Calculated properties

Within HSEsol, MoTiW2S8 (P3m1) is found to have a DOS within ~0.4 eV of E_F of 0.091 states/eV per atom.